Computed values

According to r²SCAN, a monoclinic NaPSe$_{3}$(010) slab in C2/m, #12 (film thickness 15.3 Å) has an electron affinity of 3.26 eV.
According to PBEsol, a (010) slab of orthorhombic GeS$_{2}$ (germanium(IV) sulfide) in Fdd2, #43 (film thickness 9.4 Å) has an electron affinity of 4.63 eV.
According to PBEsol, an orthorhombic BaAg$_{2}$SiSe$_{2}$Te$_{2}$(110) slab in Fmm2, #42 (film thickness 10.9 Å) has an electron affinity of 3.90 eV.
According to SCAN+rVV10, an atomically thin sheet of orthorhombic InAlS$_{2}$Se in Cmc2$_{1}$, #36 (1 layer thick) has an electron affinity of 4.46 eV.